Relaxed structures from a DFT study of Si on Ga's site at the Sb core of the 90° Shockley partial in GaSb (F-43m)

They can include metastable forms and reference structures, such as a clean host or a free molecule. Learned potentials proposed many of the starting structures, and made any amorphous part.

The defect in the dipole's cell (Ga287Sb288Si, charge -1), relaxed in r2SCAN:
576
Lattice="21.2393 -21.3152 0.0118 23.7565 21.3152 -0.032 0 0 17.3492" pbc="T T T"
Ga 24.594 -17.308 0.005
Sb 24.487 -14.652 0.002
Sb 11.875 -11.137 0.008
Sb 19.43 -11.114 0.002
Ga 21.943 -10.221 0
Sb 21.98 -7.561 0.003
Ga 24.488 -6.661 0
Ga 31.926 -6.7 0.004
Ga 9.307 -6.629 0.009
Sb 31.988 -4.059 0.016
Sb 9.219 -3.963 0.012
Sb 24.607 -4.003 0.004
Ga 4.157 -3.103 0.009
Ga 19.657 -3.121 -0.002
Ga 27.114 -3.095 -0.003
Sb 20.007 -0.472 -0.001
Sb 27.394 -0.443 0.001
Ga 1.253 0.453 0.028
Sb 38.336 2.948 -0.021
Sb 22.842 3.097 -0.003
Sb 30.38 3.096 0.003
Sb 15.512 3.23 -0.005
Ga 32.983 3.918 0.037
Ga 17.991 4.047 -0.003
Ga 25.364 4.006 0
Sb 33.056 6.604 0.015
Sb 18.064 6.679 -0.004
Sb 25.491 6.665 -0.005
Ga 35.603 7.471 -0.02
Ga 20.548 7.558 -0.01
Ga 28.011 7.552 0
Sb 20.575 10.204 -0.01
Sb 28.057 10.215 -0.009
Ga 15.611 11.043 0.011
Ga 23.061 11.102 -0.016
Ga 30.576 11.098 0.001
Sb 15.585 13.676 0.042
Sb 23.029 13.758 -0.022
Sb 30.556 13.767 -0.015
Ga 18.058 14.553 -0.018
Ga 25.519 14.652 -0.022
Sb 25.42 17.31 -0.03
Ga 20.395 18.158 -0.026
Ga 34.478 -3.233 0.076
Sb 3.788 -0.447 0.094
Ga 8.603 0.43 0.071
Sb 34.879 -0.63 0.228
Ga 14.948 0.669 0.339
Ga 12.658 0.66 1.338
Sb 37.573 -0.558 1.948
Sb 13.232 -3.872 1.997
Sb 11.871 3.152 2.019
Sb 28.191 -14.615 2.148
Sb 30.635 -11.083 2.138
Ga 13.176 -6.563 2.086
Ga 38.038 -3.171 2.13
Ga 15.861 -3.056 2.139
Sb 31.061 -0.488 2.112
Ga 42.529 0.475 2.15
Ga 7.031 4.061 2.116
Ga 14.281 4.146 2.128
Sb 36.878 6.507 2.132
Ga 9.419 7.603 2.091
Ga 21.769 14.632 2.145
Sb 21.668 17.287 2.137
Ga 24.135 18.19 2.135
Sb 23.789 20.849 2.138
Sb 18.379 -18.199 2.174
Ga 20.871 -17.299 2.173
Sb 20.744 -14.648 2.169
Ga 15.639 -13.827 2.171
Ga 23.238 -13.759 2.166
Sb 15.644 -11.133 2.161
Sb 23.198 -11.105 2.165
Ga 33.137 -10.265 2.151
Ga 10.621 -10.184 2.179
Ga 18.167 -10.226 2.174
Ga 25.689 -10.203 2.167
Sb 18.209 -7.551 2.182
Sb 25.717 -7.552 2.166
Sb 33.133 -7.638 2.155
Sb 10.638 -7.482 2.17
Ga 35.604 -6.753 2.234
Ga 20.738 -6.67 2.175
Ga 28.213 -6.669 2.157
Sb 5.464 -3.967 2.187
Sb 20.863 -4.007 2.185
Sb 28.307 -4.016 2.159
Ga 23.39 -3.102 2.174
Ga 30.801 -3.141 2.171
Ga 7.972 -3.023 2.224
Sb 16.41 -0.439 2.242
Sb 23.67 -0.448 2.188
Ga 18.903 0.435 2.203
Ga 5.094 0.461 2.245
Ga 26.192 0.471 2.166
Sb 34.252 2.955 2.215
Sb 4.596 3.103 2.164
Sb 19.142 3.09 2.168
Sb 26.598 3.112 2.173
Ga 36.899 3.775 2.16
Ga 21.636 3.992 2.17
Ga 29.161 3.992 2.186
Sb 21.758 6.648 2.161
Sb 29.27 6.66 2.172
Sb 14.347 6.757 2.161
Ga 31.82 7.51 2.197
Ga 16.844 7.553 2.165
Ga 24.255 7.558 2.163
Sb 16.857 10.184 2.172
Sb 24.303 10.217 2.157
Sb 31.859 10.202 2.17
Ga 19.334 11.076 2.161
Ga 26.806 11.117 2.158
Sb 19.301 13.719 2.159
Sb 26.79 13.779 2.152
Ga 29.298 14.683 2.157
Sb 35.587 -4.115 2.286
Sb 7.683 -0.358 2.41
Ga 33.596 0.335 2.357
Sb 12.669 -0.385 3.869
Ga 12.084 -2.982 4.22
Ga 38.803 0.441 4.159
Ga 10.669 4.112 4.217
Sb 10.654 6.742 4.245
Sb 22.123 -18.205 4.343
Ga 24.599 -17.305 4.344
Sb 16.969 -14.656 4.336
Sb 24.478 -14.656 4.337
Ga 19.48 -13.766 4.338
Ga 26.956 -13.764 4.331
Sb 11.881 -11.135 4.338
Sb 19.447 -11.106 4.337
Sb 26.908 -11.119 4.33
Ga 14.39 -10.178 4.32
Ga 21.956 -10.219 4.336
Ga 29.391 -10.245 4.314
Sb 21.993 -7.56 4.337
Sb 29.388 -7.614 4.325
Sb 14.411 -7.481 4.296
Ga 31.887 -6.833 4.321
Ga 24.497 -6.658 4.335
Ga 16.958 -6.621 4.349
Ga 9.393 -6.509 4.348
Sb 31.892 -4.219 4.314
Sb 39.227 -4.055 4.321
Sb 24.617 -4.002 4.335
Ga 4.123 -3.113 4.341
Ga 27.123 -3.103 4.328
Sb 3.76 -0.455 4.343
Sb 27.392 -0.451 4.323
Sb 41.333 -0.472 4.281
Ga 29.897 0.431 4.272
Ga 1.248 0.459 4.321
Sb 15.428 3.097 4.273
Sb 22.85 3.1 4.342
Sb 38.329 3.068 4.312
Sb 8.202 3.23 4.32
Ga 17.916 3.972 4.329
Ga 25.371 4.012 4.339
Ga 40.833 4.003 4.303
Sb 18.033 6.624 4.329
Sb 25.502 6.675 4.332
Ga 20.52 7.522 4.328
Ga 35.625 7.472 4.312
Ga 13.127 7.607 4.328
Ga 28.023 7.574 4.332
Sb 13.121 10.23 4.332
Sb 20.562 10.174 4.323
Sb 28.082 10.245 4.325
Ga 15.622 11.045 4.34
Ga 23.045 11.09 4.323
Ga 30.607 11.149 4.326
Sb 23.017 13.747 4.316
Sb 30.622 13.836 4.319
Ga 18.06 14.61 4.322
Ga 25.505 14.643 4.316
Sb 25.397 17.298 4.309
Ga 20.431 18.188 4.306
Sb 17.047 -3.948 4.362
Sb 9.42 -3.796 4.352
Ga 19.621 -3.097 4.352
Sb 19.967 -0.449 4.438
Ga 15.153 0.424 4.391
Ga 22.506 0.45 4.393
Sb 30.423 3.058 4.35
Ga 33.059 3.859 4.41
Sb 33.085 6.566 4.373
Sb 15.608 13.673 4.36
Ga 34.312 -3.284 4.469
Ga 8.794 0.664 4.684
Sb 33.833 -0.688 4.91
Ga 11.074 0.651 5.692
Sb 31.227 -0.646 6.278
Sb 37.731 -0.496 6.363
Sb 11.814 3.143 6.366
Ga 9.425 7.581 6.436
Sb 18.36 -18.206 6.511
Ga 20.855 -17.309 6.514
Sb 20.74 -14.652 6.513
Sb 28.185 -14.609 6.517
Ga 15.697 -13.755 6.504
Ga 23.236 -13.766 6.511
Sb 15.674 -11.083 6.488
Sb 23.194 -11.11 6.509
Sb 30.633 -11.097 6.481
Ga 10.625 -10.186 6.508
Ga 18.195 -10.205 6.504
Ga 25.685 -10.213 6.499
Ga 33.12 -10.239 6.513
Sb 25.71 -7.563 6.504
Sb 33.116 -7.614 6.518
Sb 10.638 -7.486 6.512
Sb 18.235 -7.542 6.5
Ga 35.611 -6.801 6.54
Ga 20.76 -6.663 6.506
Ga 28.205 -6.694 6.498
Ga 13.172 -6.565 6.486
Sb 5.434 -3.998 6.5
Sb 20.889 -4.006 6.504
Sb 28.28 -4.049 6.502
Sb 13.22 -3.872 6.477
Ga 30.776 -3.244 6.471
Ga 37.977 -3.162 6.472
Ga 7.931 -3.052 6.5
Ga 23.418 -3.102 6.509
Sb 23.764 -0.455 6.528
Ga 26.282 0.471 6.519
Ga 42.547 0.463 6.457
Sb 4.59 3.115 6.506
Sb 19.112 3.082 6.506
Sb 26.613 3.119 6.505
Ga 14.298 4.008 6.459
Ga 21.619 3.982 6.502
Ga 29.168 3.999 6.492
Ga 37.033 3.966 6.508
Ga 7.037 4.07 6.517
Sb 21.748 6.642 6.499
Sb 36.947 6.637 6.487
Sb 14.324 6.659 6.479
Sb 29.275 6.666 6.498
Ga 16.814 7.518 6.492
Ga 24.248 7.549 6.495
Ga 31.817 7.534 6.51
Sb 16.845 10.157 6.501
Sb 24.297 10.209 6.491
Sb 31.857 10.218 6.495
Ga 19.325 11.059 6.486
Ga 26.8 11.104 6.49
Sb 19.306 13.705 6.475
Sb 26.777 13.764 6.484
Ga 21.772 14.636 6.484
Ga 29.281 14.659 6.479
Sb 21.676 17.291 6.478
Ga 24.143 18.204 6.48
Sb 23.839 20.868 6.476
Sb 35.582 -4.176 6.578
Ga 15.813 -3.015 6.554
Sb 7.339 -0.435 6.605
Ga 18.664 0.441 6.595
Ga 4.858 0.454 6.551
Sb 34.514 3.037 6.583
Sb 16.063 -0.354 6.742
Ga 35.277 0.458 6.796
Sb 11.069 -0.416 8.2
Ga 11.716 -3.011 8.547
Sb 14.449 -7.525 8.634
Sb 39.224 -4.105 8.616
Sb 27.59 -0.452 8.623
Sb 41.394 -0.474 8.629
Ga 30.196 0.447 8.606
Ga 38.899 0.408 8.55
Sb 30.473 3.098 8.634
Ga 10.681 4.091 8.555
Sb 10.643 6.718 8.604
Ga 13.125 7.568 8.645
Ga 18.064 14.571 8.635
Sb 25.42 17.313 8.65
Ga 20.416 18.177 8.64
Sb 22.114 -18.208 8.689
Ga 24.59 -17.307 8.685
Sb 16.967 -14.651 8.679
Sb 24.486 -14.65 8.681
Ga 19.476 -13.758 8.683
Ga 26.953 -13.713 8.674
Sb 11.883 -11.11 8.684
Sb 19.445 -11.094 8.68
Sb 26.923 -11.071 8.672
Ga 14.406 -10.204 8.662
Ga 21.956 -10.208 8.678
Ga 29.415 -10.196 8.65
Sb 29.439 -7.551 8.667
Sb 21.995 -7.548 8.681
Ga 16.988 -6.653 8.672
Ga 24.505 -6.652 8.678
Ga 31.933 -6.686 8.686
Ga 9.309 -6.631 8.683
Sb 9.218 -3.964 8.687
Sb 17.112 -3.992 8.668
Sb 24.633 -3.992 8.681
Sb 31.988 -4.037 8.683
Ga 4.157 -3.101 8.686
Ga 19.666 -3.114 8.678
Ga 27.15 -3.091 8.677
Sb 20.02 -0.466 8.681
Ga 8.597 0.429 8.748
Ga 22.54 0.448 8.674
Ga 1.253 0.453 8.721
Sb 38.336 3.04 8.667
Sb 8.264 3.109 8.654
Sb 22.845 3.098 8.671
Sb 15.507 3.23 8.67
Ga 33.077 3.911 8.698
Ga 25.367 4.008 8.667
Ga 40.829 4.002 8.661
Ga 17.985 4.051 8.671
Sb 33.093 6.605 8.666
Sb 18.059 6.683 8.668
Sb 25.492 6.666 8.666
Ga 35.627 7.508 8.657
Ga 20.542 7.563 8.664
Ga 28.013 7.552 8.663
Sb 13.119 10.197 8.656
Sb 20.573 10.208 8.661
Sb 28.058 10.215 8.661
Ga 15.617 11.025 8.669
Ga 23.059 11.106 8.659
Ga 30.576 11.104 8.662
Sb 15.602 13.652 8.688
Sb 23.029 13.759 8.655
Sb 30.555 13.772 8.655
Ga 25.518 14.657 8.655
Ga 34.502 -3.272 8.801
Sb 3.789 -0.446 8.775
Ga 14.939 0.67 9.015
Sb 35.035 -0.684 9.201
Ga 12.652 0.66 10.014
Sb 37.63 -0.677 10.607
Sb 13.232 -3.87 10.673
Sb 11.87 3.152 10.694
Sb 20.743 -14.648 10.85
Sb 28.188 -14.616 10.825
Ga 15.645 -13.811 10.847
Ga 23.238 -13.757 10.846
Sb 15.65 -11.12 10.84
Sb 23.204 -11.1 10.844
Sb 30.626 -11.087 10.818
Ga 33.119 -10.26 10.836
Ga 25.695 -10.194 10.845
Sb 33.113 -7.632 10.849
Sb 10.639 -7.48 10.848
Sb 25.733 -7.542 10.845
Ga 28.23 -6.651 10.838
Ga 13.177 -6.561 10.765
Sb 28.344 -3.995 10.846
Ga 38.014 -3.291 10.801
Ga 15.861 -3.054 10.814
Ga 23.414 -3.095 10.849
Sb 23.756 -0.446 10.841
Ga 26.322 0.457 10.803
Ga 42.511 0.458 10.823
Sb 4.595 3.101 10.841
Sb 19.14 3.096 10.841
Sb 26.623 3.11 10.822
Ga 36.906 3.83 10.827
Ga 21.636 3.998 10.84
Ga 29.184 3.978 10.819
Ga 7.029 4.059 10.793
Ga 14.279 4.146 10.803
Sb 36.881 6.545 10.821
Sb 21.756 6.653 10.833
Sb 29.282 6.652 10.821
Sb 14.346 6.756 10.836
Ga 31.823 7.528 10.835
Ga 9.414 7.6 10.768
Ga 16.844 7.553 10.839
Ga 24.255 7.56 10.834
Sb 16.856 10.181 10.843
Sb 24.301 10.219 10.831
Sb 31.859 10.215 10.827
Ga 19.33 11.081 10.83
Ga 26.806 11.116 10.829
Sb 19.296 13.724 10.821
Sb 26.788 13.779 10.827
Ga 21.767 14.631 10.821
Ga 29.297 14.681 10.831
Sb 21.663 17.281 10.808
Ga 24.127 18.193 10.813
Sb 23.778 20.85 10.831
Sb 18.365 -18.208 10.856
Ga 20.857 -17.302 10.857
Ga 10.625 -10.182 10.861
Ga 18.173 -10.217 10.851
Sb 18.218 -7.543 10.859
Ga 35.612 -6.86 10.889
Ga 20.748 -6.662 10.852
Sb 5.461 -3.969 10.864
Sb 20.881 -3.999 10.86
Ga 30.847 -3.12 10.867
Ga 7.969 -3.025 10.9
Sb 31.205 -0.473 10.873
Sb 16.408 -0.437 10.914
Ga 18.899 0.44 10.873
Ga 5.088 0.458 10.93
Sb 34.263 3.025 10.921
Sb 35.597 -4.255 10.963
Sb 7.679 -0.361 11.089
Ga 33.699 0.419 11.183
Sb 12.668 -0.386 12.543
Ga 12.083 -2.982 12.896
Sb 41.242 -0.487 12.935
Sb 15.429 3.096 12.946
Ga 10.668 4.111 12.892
Sb 10.653 6.739 12.919
Sb 22.128 -18.206 13.018
Ga 24.603 -17.3 13.021
Sb 16.944 -14.686 13.012
Sb 24.484 -14.649 13.014
Ga 19.459 -13.781 13.016
Ga 26.963 -13.748 13.008
Sb 11.882 -11.138 13.025
Sb 19.44 -11.118 13.013
Sb 26.924 -11.098 13.008
Ga 14.388 -10.181 13
Ga 21.951 -10.222 13.012
Ga 29.406 -10.206 12.993
Sb 21.998 -7.562 13.012
Sb 29.425 -7.564 13.008
Sb 14.412 -7.483 12.974
Ga 24.504 -6.652 13.012
Ga 31.917 -6.718 13.018
Ga 16.957 -6.622 13.024
Ga 9.392 -6.51 13.025
Sb 31.977 -4.081 13.034
Sb 39.23 -4.088 13.003
Sb 24.638 -3.996 13.013
Sb 17.049 -3.948 13.035
Sb 9.419 -3.797 13.028
Ga 4.118 -3.117 13.019
Ga 19.624 -3.095 13.021
Ga 27.151 -3.09 13.015
Sb 3.751 -0.459 13.027
Sb 27.463 -0.44 13.011
Ga 38.639 0.345 12.975
Ga 22.531 0.448 13.031
Ga 1.235 0.454 13.01
Ga 29.984 0.471 13.014
Sb 38.267 3.003 12.982
Sb 22.858 3.1 13.004
Sb 30.4 3.108 13.019
Sb 8.203 3.227 12.995
Ga 17.916 3.977 13.004
Ga 25.383 4.005 12.997
Ga 40.782 3.965 12.98
Sb 18.031 6.631 13.007
Sb 33.06 6.636 13.03
Sb 25.507 6.669 12.995
Ga 20.52 7.528 13.002
Ga 35.618 7.467 13.005
Ga 13.125 7.604 13.003
Ga 28.03 7.563 12.992
Sb 13.119 10.225 13.005
Sb 20.558 10.18 12.996
Sb 28.084 10.236 12.991
Ga 15.626 11.022 13.021
Ga 23.043 11.09 13
Ga 30.607 11.144 12.996
Sb 15.611 13.641 13.044
Sb 23.011 13.747 12.995
Sb 30.621 13.832 12.991
Ga 18.059 14.587 12.996
Ga 25.501 14.64 12.992
Sb 25.39 17.296 12.985
Ga 20.42 18.186 12.973
Ga 34.442 -3.213 13.11
Sb 19.982 -0.447 13.093
Ga 15.152 0.424 13.063
Ga 32.987 3.966 13.066
Sb 34.95 -0.644 13.256
Ga 8.796 0.662 13.359
Ga 11.076 0.651 14.366
Sb 11.816 3.143 15.04
Ga 42.482 0.447 15.096
Ga 14.301 4.005 15.132
Ga 9.426 7.582 15.108
Sb 18.359 -18.217 15.167
Ga 20.856 -17.312 15.182
Sb 20.736 -14.657 15.185
Sb 28.187 -14.609 15.19
Ga 15.63 -13.833 15.176
Ga 23.234 -13.764 15.184
Sb 15.642 -11.14 15.163
Sb 23.198 -11.106 15.183
Sb 30.633 -11.096 15.154
Ga 10.621 -10.188 15.189
Ga 18.167 -10.239 15.177
Ga 25.69 -10.199 15.173
Ga 33.117 -10.237 15.18
Sb 18.219 -7.567 15.173
Sb 33.118 -7.612 15.188
Sb 10.637 -7.487 15.19
Sb 25.724 -7.546 15.181
Ga 35.613 -6.814 15.219
Ga 20.746 -6.678 15.176
Ga 28.221 -6.653 15.176
Ga 13.171 -6.567 15.162
Sb 35.608 -4.203 15.249
Sb 5.435 -4.005 15.175
Sb 20.878 -4.017 15.173
Sb 28.33 -4 15.19
Sb 13.22 -3.873 15.151
Ga 38.022 -3.193 15.176
Ga 7.93 -3.054 15.175
Ga 23.407 -3.109 15.175
Ga 30.83 -3.12 15.196
Ga 15.813 -3.015 15.226
Sb 37.523 -0.584 15.217
Sb 23.74 -0.459 15.183
Sb 31.141 -0.478 15.2
Ga 4.863 0.453 15.224
Ga 26.246 0.474 15.167
Sb 34.226 2.967 15.226
Sb 4.594 3.114 15.179
Sb 19.117 3.082 15.177
Sb 26.597 3.12 15.178
Ga 36.87 3.754 15.163
Ga 21.628 3.98 15.17
Ga 29.143 4.014 15.182
Ga 7.04 4.071 15.19
Sb 36.875 6.493 15.175
Sb 21.752 6.641 15.169
Sb 14.326 6.655 15.151
Sb 29.264 6.677 15.175
Ga 16.815 7.52 15.176
Ga 24.255 7.542 15.166
Ga 31.803 7.548 15.196
Sb 16.843 10.16 15.193
Sb 24.299 10.203 15.163
Sb 31.851 10.227 15.176
Ga 19.325 11.056 15.166
Ga 26.803 11.095 15.162
Sb 19.298 13.701 15.159
Sb 26.777 13.757 15.156
Ga 21.762 14.637 15.164
Ga 29.282 14.651 15.155
Sb 21.663 17.297 15.151
Ga 24.133 18.202 15.157
Sb 23.796 20.863 15.158
Sb 7.342 -0.437 15.28
Ga 33.692 0.322 15.337
Ga 18.672 0.441 15.255
Sb 16.069 -0.355 15.41
Sb 11.074 -0.415 16.873
Ga 11.717 -3.01 17.221
Ga 10.683 4.091 17.228
Sb 16.941 -14.686 17.347
Ga 26.953 -13.714 17.346
Sb 26.922 -11.073 17.345
Ga 14.394 -10.221 17.333
Ga 29.413 -10.2 17.322
Sb 29.433 -7.557 17.339
Sb 14.443 -7.539 17.306
Ga 16.981 -6.663 17.344
Sb 39.214 -4.128 17.33
Sb 17.106 -3.999 17.34
Sb 41.353 -0.467 17.316
Si 38.863 0.344 17.263
Ga 22.52 0.448 17.336
Ga 29.905 0.467 17.308
Sb 8.266 3.109 17.327
Ga 40.834 3.966 17.316
Sb 10.645 6.718 17.276
Ga 13.129 7.563 17.315
Sb 13.123 10.191 17.32
Sb 22.119 -18.208 17.355
Ga 19.458 -13.78 17.352
